{"formula": "decomposition of surface-bound Co(PF₃)₂ to surface-bound Co(PF₃) and PF₃ on silicon-terminated CoSi₂(111)", "xc": "rev-vdW-DF2", "d(Co–P) at the transition state for the bond being cleaved [Å]": 2.65, "imaginary frequency of the transition state (magnitude, rigid slab) [1/cm]": 83, "net QTAIM charge on the adsorbate in the transition state [e]": -0.54, "ΔZPE‡ (forward) [eV]": -0.03}